Calculated properties

| crystal | symmetry | functional | result |
|---|---|---|---|
| Co2As2O5 | P-1, no. 2 | r2SCAN+U shifted to the HSE06 gap | index of refraction at 32° to the b-axis for a wavelength of 589 nm 1.99; n(589 nm) at 55° from c 2.01; refractive index n at 36° from [100] (λ = 589 nm) 2.04 |
| ZnSnGe2O6 | C2/c, no. 15 | r2SCAN shifted to the HSE06 gap | refractive index at 589 nm for light polarized along b 1.92; refractive index n at 12° from [100] (λ = 589 nm) 1.95; n(589 nm) at 32° from c 2.02 |
| Na3FeIn2O6 | C2/m, no. 12 | r2SCAN+U shifted to the HSE06 gap | RI (λ = 589 nm, ⊥ ab plane) 1.87; index of refraction at 4° to the b-axis for a wavelength of 589 nm 1.99; refractive index n at 4° from [100] (λ = 589 nm) 2.00 |
| LaTi3O7 | P21/m, no. 11 | r2SCAN+U shifted to the HSE06 gap | n(589 nm) at 13° from c 1.48; index of refraction at 4° to the b-axis for a wavelength of 589 nm 1.87; refractive index n at 20° from [100] (λ = 589 nm) 2.26 |
| KTl2BiCl6 | R3, no. 146 | r2SCAN shifted to the HSE06 gap + spin-orbit coupling | RI at 589 nm (polarization ⊥ c) 2.04; refractive index nc at 589 nm 2.00 |
| BiSbF8 | P21/m, no. 11 | r2SCAN+rVV10 shifted to the HSE06 gap | n(589 nm) at 9° from c 1.60; n (λ = 589 nm, E nearly ⊥ bc) 1.61; refractive index at 589 nm for light polarized along b 1.64 |
| Rb2BaCeS4 | Imma | r2SCAN+rVV10 shifted to the HSE06 gap | refractive index at 589 nm for light polarized along a 2.61; refractive index at 589 nm for light polarized along b 2.28; refractive index nc at 589 nm 2.62 |
| Tl2PbBeCl6 | R3, no. 146 | r2SCAN+rVV10 shifted to the HSE06 gap | RI at 589 nm (polarization ⊥ c) 1.95; refractive index nc at 589 nm 1.89 |
| Ba3Sr2Sb3 | P63/mcm, no. 193 | r2SCAN+rVV10 shifted to the HSE06 gap | RI at 589 nm (polarization ⊥ c) 4.04; refractive index nc at 589 nm 3.65 |
| NH4ZnBP2O8 | P-1, no. 2 | r2SCAN shifted to the HSE06 gap | refractive index n at 31° from [100] (λ = 589 nm) 1.56; n(589 nm) at 55° from c 1.56; index of refraction at 25° to the b-axis for a wavelength of 589 nm 1.57 |
| AgSc(SeO4)2 | C2/m, no. 12 | r2SCAN shifted to the HSE06 gap | refractive index at 589 nm for light polarized along b 1.78; refractive index n at 39° from [100] (λ = 589 nm) 1.80; n(589 nm) at 40° from c 1.83 |
| CsCmTe2 | P63/mmc | r2SCAN+rVV10 shifted to the HSE06 gap | RI at 589 nm (polarization ⊥ c) 3.03; refractive index nc at 589 nm 2.68 |
| CdAtBr | P21/m | r2SCAN+rVV10 shifted to the HSE06 gap | refractive index n at 8° from [100] (λ = 589 nm) 2.34; refractive index at 589 nm nearly normal to the ab plane 2.38; refractive index at 589 nm for light polarized along b 2.44 |
| SrCaPb | Pnma, no. 62 | r2SCAN shifted to the HSE06 gap | refractive index at 589 nm for light polarized along a 3.64; refractive index at 589 nm for light polarized along b 3.46; refractive index nc at 589 nm 4.14 |
| KLi2AcBi2 | P-3m1, no. 164 | r2SCAN+rVV10 shifted to the HSE06 gap | RI at 589 nm (polarization ⊥ c) 4.52; refractive index nc at 589 nm 3.22 |
| Ag3SbO4 | P4122, no. 91 | r2SCAN shifted to the HSE06 gap | RI at 589 nm (polarization ⊥ c) 2.55; refractive index nc at 589 nm 2.68 |
| LiPH2Se2 | C2/m, no. 12 | r2SCAN+rVV10 shifted to the HSE06 gap | refractive index at 589 nm for light polarized along b 2.06; refractive index n at 51° from [100] (λ = 589 nm) 2.11; n(589 nm) at 31° from c 2.50 |
| K2Ga3 | I4/mmm, no. 139 | r2SCAN shifted to the HSE06 gap | RI at 589 nm (polarization ⊥ c) 5.31; refractive index nc at 589 nm 4.62 |
| RbTmO2 | R-3m, no. 166 | r2SCAN shifted to the HSE06 gap | RI at 589 nm (polarization ⊥ c) 1.86; refractive index nc at 589 nm 1.81 |
| ordered Mg0.25Cd0.75Cl2 | R-3m, no. 166 | r2SCAN+rVV10 shifted to the HSE06 gap | RI at 589 nm (polarization ⊥ c) 1.85; refractive index nc at 589 nm 1.81 |
| BiIn3Te6 | P21/m, no. 11 | r2SCAN+rVV10 shifted to the HSE06 gap | refractive index n at 11° from [100] (λ = 589 nm) 4.03; refractive index at 589 nm for light polarized along b 4.16; n(589 nm) at 38° from c 4.65 |
| RbBiSnS3 | P21/m, no. 11 | r2SCAN shifted to the HSE06 gap + spin-orbit coupling | refractive index n at 11° from [100] (λ = 589 nm) 3.10; n(589 nm) at 29° from c 3.23; refractive index at 589 nm for light polarized along b 3.31 |
| LiBa2Cu3O6 | Fmmm | r2SCAN shifted to the HSE06 gap | refractive index at 589 nm for light polarized along a 2.26; refractive index at 589 nm for light polarized along b 2.53; refractive index nc at 589 nm 2.51 |
| ordered GeTe0.25Se0.75 | R3m, no. 160 | r2SCAN+rVV10 shifted to the HSE06 gap | RI at 589 nm (polarization ⊥ c) 5.57; refractive index nc at 589 nm 5.17 |